[an optimally tuned hybrid (PBE-based)] cubic perovskite CsCaCl3 [Pm-3m]: tuned share of exact exchange at short range = 49.4 %, spread of the Wannier function that it's tuned on = 1.56 Å²
[r²SCAN+rVV10] NaLi2As [P-3m1]: theoretical band gap = 1.34 eV